Computed values

Crystal  Case  Functional  Remark  Result
bare m-HfO$_{2}$(-111) surface  O atom (bonded to C and Al, and to Hf of the surface) of intact adsorbed AlMe2(OiPr), coverage 0.76 per nm²  HSE06 ΔSCF on r2SCAN+rVV10 geometries  not checked against measurements  shift in oxygen 1s binding energy from that of oxygen bonded to carbon and aluminum in dimethylaluminium isopropoxide vapour 0.18 eV
(101) surface of α-cristobalite SiO$_{2}$ with a single-silanol density of 4.9 nm⁻²  O atom (in a molecule with no bond to the surface; bonded to C and Ni; one of 4 alike) of intact adsorbed Ni(acac)2, coverage 0.61 per nm²  HSE06 ΔSCF on r2SCAN+rVV10 geometries  not checked against measurements  core-level O 1s binding-energy shift (relative to O bonded to C and Ni in gaseous Ni(acac)2) 0.85 eV